[LDA] titanium molybdenum selenide TiMo3Se8 (Pmm2): N(E) within ~0.4 eV of EF = 0.377 states/eV per atom
[r2SCAN] NaAgN2O4 (100) (Fdd2), 3.8 Å film (remark: doubtful: it includes the strain energy of another functional's geometry): surface energy γ = 0.16 J/m²
[HSE06] intermetallic Y6RhZn5 (C2/m), Au replacing Zn (Au_{Zn}) (next to 8 Y and 6 Zn), 1 in 15: N(E) within ~0.4 eV of EF = 0.518 states/eV per atom
[BEEF-vdW] calcium gold arsenide CaAuAs (P-6m2), (11-20) facet, 19.5 Å film (remark: doubtful: it includes the strain energy of another functional's geometry): surface energy γ = 0.68 J/m²
[r2SCAN] cesium rubidium telluride CsRbTe (P4/nmm), Sb replacing Te (Sb_{Te}), 1 in 8: relative change in volume per atom = 0.868 %
[PBEsol] intermetallic Nb2Mo3 (100) (C2/m), 12.9 Å film: surface energy γ = 2.95 J/m²
[r2SCAN+SOC] Nb6CN2 (P-31m), (10-10) surface, 18.4 Å film (remark: doubtful: it includes the strain energy of another functional's geometry): surface energy γ = 2.81 J/m²
[Stillinger-Weber (force field)] Cd2Hg8Se3STe6 (Pm): incompressibility = 47 GPa
[BEEF-vdW] FrBe2BO3F2 (R32), neutral Fr monovacancy (V_{Fr}), 36-atom cell: cell spin magnetic moment = 1 μB, largest atomic spin magnetic moment = 0.072 μB
[r2SCAN] calcium lanthanum tin oxide CaLa2SnO (P4/mmm): N(E) within ~0.4 eV of EF = 0.730 states/eV per atom
[GW (G0W0@r2SCAN)] orthorhombic cadmium orthostannate: calculated maximum bandgap in the neighbourhood of the Fermi energy = 1.666 eV, calculated highest occupied to lowest unoccupied eigenvalue gap = 1.666 eV
[SOGGA] 9R-barium ruthenate (R-3m), Rb replacing Ba (Rb_{Ba}) (site 2 of 2), 1 in 6: N(E) within ~0.4 eV of EF = 0.603 states/eV per atom